Simulation summary

Formula & Space group & Method & Number of electrons in occupied 6p states per Bi atom & Normalized first moment of the occupied Bi 6p projected density of states about E$_{F}$ [eV] \\
\hline
SnBi3 & R-3m & r2SCAN+rVV10 & 3.1 & -2.55 \\